r2SCAN+rVV10//rev-vdW-DF2 predicts that NH-precovered Mo(321) (12.6 NH per nm²) with adsorbed N2 (cell cross-section 1.11 nm^2) (remark: the same calculation in rev-vdW-DF2 missed its lab check on clean surfaces) has an adsorption energy E_ads (negative = bound) of -0.76 eV and an adsorption energy difference from the bare surface (positive if weaker) of 1.27 eV.

HSE06-D3//r2SCAN+rVV10 predicts that acetylacetone (enol) adsorbed on AlN(10-10), with one NH2 on each top Al and one H on each top N (coverage 1.08 per nm², intact) (remark: not checked against measurements; at best metastable, as a reacted form is lower in r2SCAN+rVV10) has an adsorption energy (negative if bound) of -0.56 eV.

ωB97M-V//r2SCAN+rVV10 predicts that NF3 on the bare GaN(10-10) surface (molecular adsorption, coverage 1.01 nm⁻²) (remark: not checked against measurements; at best metastable, as a reacted form is lower in r2SCAN+rVV10) has an adsorption energy (negative if bound) of -0.41 eV.

vdW-DF2 predicts that MoF6 adsorbed on bare Al(111) (coverage 0.91 per nm², intact) (remark: the same calculation in r2SCAN+rVV10 missed its lab check; at best metastable, as a reacted form is lower in r2SCAN+rVV10) has an adsorption energy (negative if bound) of -3.71 eV.

rev-vdW-DF2//r2SCAN+rVV10 predicts that AlHMe2 adsorbed on Si(111), with one H on each top Si atom (coverage 0.87 per nm², intact) (remark: not checked against measurements; counts from the monomer, though the vapour can be largely dimers) has an adsorption energy (negative if bound) of -0.41 eV.

rev-vdW-DF2 predicts that HCOOH adsorbed on Ir(211) precovered with 1.6 acac per nm² (1.82 nm² cell, acac: acetylacetonate) (remark: this method missed its lab check on clean surfaces; the layer rearranges into a lower form than its reference; the search may have missed a lower arrangement of the layer) has an adsorption energy E_ads (negative = bound) of -0.99 eV.

r2SCAN+rVV10 predicts that SiMe3(NMe2) adsorbed on bare tetragonal SrTiO3(001), TiO2-ended (coverage 0.83 per nm², intact) (remark: not checked against measurements; the real surface's reconstruction is left out; at best metastable, as a reacted form is lower in r2SCAN+rVV10) has an adsorption energy (negative if bound) of -1.61 eV.

HSE06-D3//r2SCAN+rVV10 predicts that AlHMe2 adsorbed on bare monoclinic ZrO2(-111) (coverage 0.75 per nm², intact) (remark: not checked against measurements; counts from the monomer, though the vapour can be largely dimers) has an adsorption energy (negative if bound) of -2.83 eV.

r2SCAN+rVV10//rev-vdW-DF2 predicts that CH3-precovered Ru(0001) (3.9 CH3 per nm²) with adsorbed RuCl2(CO)3 (cell cross-section 1.02 nm^2) (remark: the same calculation in rev-vdW-DF2 missed its lab check on clean surfaces; it may split as it lands) has an adsorption energy E_ads (negative = bound) of -4.86 eV.

rev-vdW-DF2//r2SCAN+rVV10 gives ZrCl4 adsorbed on bare 4H-SiC(11-20) (coverage 0.93 per nm², intact) (remark: the same calculation in r2SCAN+rVV10 missed its lab check) an adsorption energy (negative if bound) of -2.81 eV.

RPBE-D3//r2SCAN+rVV10 gives octafluorocyclobutane adsorbed on fluorinated bixbyite Y2O3(111), with 3.1 bridging F per nm² (molecular adsorption, coverage 0.52 nm⁻²) (remark: not checked against measurements) an adsorption energy (negative if bound) of -0.28 eV.

HSE06-D3//r2SCAN+rVV10 gives SiMe3(NMe2) adsorbed on amorphous Ta2O5 with 4.7 OH per nm² (molecular adsorption, coverage 0.79 nm⁻²) (remark: not checked against measurements; one small patch, and a learned potential made the glass; the surface is metastable, as it has a lower form; at best metastable, as a reacted form is lower in r2SCAN+rVV10) an adsorption energy (negative if bound) of -1.44 eV.

ωB97M-V//r2SCAN+rVV10 predicts that adsorbed (CH3)3Ga on a bare InAs(110) surface (molecular adsorption, coverage 0.64 nm⁻²) (remark: the same calculation in r2SCAN+rVV10 missed its lab check) has an adsorption energy (negative if bound) of -1.03 eV.

r2SCAN+rVV10//rev-vdW-DF2 predicts that a C2H2 adsorbate on Si-terminated Mo3Si(110) bearing 11.8 N atoms nm⁻² (cell cross-section 1.35 nm^2) (remark: the same calculation in rev-vdW-DF2 missed its lab check on clean surfaces; the surface itself rearranges; the layer rearranges into a higher form than its reference, and a lower one may exist; the layer has a lower arrangement that the search missed; may include a further rebuilding of the surface) has an adsorption energy E_ads (negative = bound) of -2.45 eV and an adsorption energy difference from the bare surface (positive if weaker) of -0.04 eV.

r2SCAN+rVV10 gives ZrCl4 adsorbate on As–S-paired GaAs(100)-(2×2) (molecular adsorption, coverage 0.78 nm⁻²) (remark: not checked against measurements) an adsorption energy (negative if bound) of -0.92 eV.

HSE06-D3//r2SCAN+rVV10 gives ZnEt2 adsorbed on amorphous Si3N4 with 4.3 F and 4.3 NH per nm² (molecular adsorption, coverage 0.86 nm⁻²) (remark: not checked against measurements; one small patch, and a learned potential made the glass; the surface is metastable, as it has a lower form) an adsorption energy (negative if bound) of -0.82 eV.

RPBE//rev-vdW-DF2 predicts that Rh(EtCp)(chd) adsorbed on Rh(100) (chd: 1,3-cyclohexadiene) (remark: the same calculation in rev-vdW-DF2 missed its lab check) has an adsorption energy E_ads (negative = bound) of 0.20 eV and an energy of formation from Rh(s), CH4(g) and H2(g) of 15.65 eV.

RPBE//rev-vdW-DF2 gives Si3H8 adsorbed on Ni/Si-terminated NiSi(111) precovered with 1.3 iPr-amd per nm² (1.54 nm² cell, iPr-amd: N,N'-diisopropylacetamidinate) (remark: the same calculation in rev-vdW-DF2 missed its lab check on clean surfaces; an adsorbed state may be short-lived; only a state on top of the layer, and a chemisorbed one may have been missed; it may split as it lands) an adsorption energy E_ads (negative = bound) of 0.28 eV.

RPBE//rev-vdW-DF2 gives atomic I adsorbed on Al-terminated θ-CuAl2(001) precovered with 6.8 I per nm² (cell cross-section 1.46 nm^2) (remark: the same calculation in rev-vdW-DF2 missed its lab check on clean surfaces; the surface itself rearranges) an adsorption energy E_ads (negative = bound) of -0.62 eV and an adsorption energy difference from the bare surface (positive if weaker) of 1.76 eV.

RPBE//rev-vdW-DF2 gives a HCl adsorbate on Si-terminated NbSi2(10-12) bearing 13.7 F atoms nm⁻² (cell cross-section 1.53 nm^2) (remark: the same calculation in rev-vdW-DF2 missed its lab check on clean surfaces; the surface itself rearranges; may include a further rebuilding of the surface) an adsorption energy E_ads (negative = bound) of 0.05 eV and an adsorption energy difference from the bare surface (positive if weaker) of 0.03 eV.

rev-vdW-DF2//r2SCAN+rVV10 predicts that NF3 on hydroxylated β-Ga2O3(010) with 5.8 μ1-OH and 5.8 bridging OH per nm² (molecular adsorption, coverage 0.73 nm⁻²) (remark: not checked against measurements; at best metastable, as a reacted form is lower in r2SCAN+rVV10) has an adsorption energy (negative if bound) of -0.23 eV.

rev-vdW-DF2 gives aniline adsorbed on bare tetragonal W2N(001), of the β-Mo2N type (molecular adsorption, coverage 0.68 nm⁻²) (remark: the same calculation in r2SCAN+rVV10 missed its lab check; the surface is metastable, as it has a lower form) an adsorption energy (negative if bound) of -3.10 eV.

ωB97M-V//r2SCAN+rVV10 gives MoO2Cl2 adsorbed on fluorinated rutile GeO2(110) with 5.6 terminal and 5.6 bridging F per nm² (molecular adsorption, coverage 0.93 nm⁻²) (remark: not checked against measurements; depends on the slab's thickness; at best metastable, as a reacted form is lower in r2SCAN+rVV10) an adsorption energy (negative if bound) of -0.51 eV.

r2SCAN+rVV10//rev-vdW-DF2 gives CH3 on η2-CuAl(001), Al/Cu termination, axes chosen so that b < c < a (remark: the same calculation in rev-vdW-DF2 missed its lab check) an adsorption energy E_ads (negative = bound) of -2.31 eV and a ΔEf [CH4(g)/H2(g) reference] of 0.03 eV.

ωB97M-V//r2SCAN+rVV10 predicts that benzotriazole adsorbed on bare monoclinic HfO2(-111) (molecular adsorption, coverage 0.76 nm⁻²) (remark: at best metastable, as a reacted form is lower in r2SCAN+rVV10) has an adsorption energy (negative if bound) of -1.87 eV.

r2SCAN+rVV10 predicts that N2 adsorbed on fluorinated anatase TiO2(101), with 5.2 terminal F and 5.2 bridging F per nm² (molecular adsorption, coverage 0.86 nm⁻²) (remark: not checked against measurements) has an adsorption energy (negative if bound) of -0.13 eV.

r2SCAN+rVV10//rev-vdW-DF2 gives Si2H6 adsorbed on Si-terminated CoSi2(111) precovered with 2.7 Me-amd per nm² (1.49 nm² cell, Me-amd: N,N'-dimethylacetamidinate) (remark: the same calculation in rev-vdW-DF2 missed its lab check on clean surfaces; the layer has a lower arrangement that the search missed) an adsorption energy E_ads (negative = bound) of -0.45 eV.

optB88-vdW//rev-vdW-DF2 predicts that CH3 adsorbed on Al/Ni-terminated NiAl(110) precovered with 1.2 iPr-dad per nm² (1.64 nm² cell, iPr-dad: 1,4-diisopropyl-1,4-diazabutadiene) (remark: the same calculation in rev-vdW-DF2 missed its lab check on clean surfaces) has an adsorption energy E_ads (negative = bound) of -1.62 eV.

optB88-vdW//rev-vdW-DF2 gives Si2H6 adsorbed on Si-terminated PtSi(011) (axes b < a < c) precovered with 4.4 PF3 per nm² (cell cross-section 1.58 nm^2) (remark: the same calculation in rev-vdW-DF2 missed its lab check on clean surfaces; the layer rearranges into a lower form than its reference; the search may have missed a lower arrangement of the layer) an adsorption energy E_ads (negative = bound) of -0.37 eV and an adsorption energy difference from the bare surface (positive if weaker) of 0.07 eV.

r2SCAN+rVV10//rev-vdW-DF2 predicts that SiHCl3 adsorbate on tetragonal WSi2(112) (Si termination) precovered with CO at 9.6 nm⁻² (cell cross-section 1.24 nm^2) (remark: the same calculation in rev-vdW-DF2 missed its lab check on clean surfaces; the surface itself rearranges; the layer rearranges into a lower form than its reference; the layer has a lower arrangement that the search missed; the search may have missed a lower arrangement of the layer; may include a further rebuilding of the surface; the layer is metastable) has an adsorption energy E_ads (negative = bound) of -0.48 eV and an adsorption energy difference from the bare surface (positive if weaker) of -0.07 eV.

optB88-vdW//rev-vdW-DF2 gives Pt(111) with adsorbed CH3CH2CH3 (remark: the same calculation in rev-vdW-DF2 missed its lab check) an adsorption energy E_ads (negative = bound) of -0.51 eV and a ΔEf [CH4(g)/H2(g) reference] of 0.83 eV.

RPBE//rev-vdW-DF2 predicts that the HF adsorbate on the IrAl(110) slab with mixed Al–Ir termination and a pre-existing F adlayer of 11.7 atoms/nm² (cell cross-section 1.02 nm^2) (remark: the same calculation in rev-vdW-DF2 missed its lab check on clean surfaces; the surface itself rearranges; the layer rearranges into a lower form than its reference; may include a further rebuilding of the surface) has an adsorption energy E_ads (negative = bound) of -0.13 eV and an adsorption energy difference from the bare surface (positive if weaker) of -0.13 eV.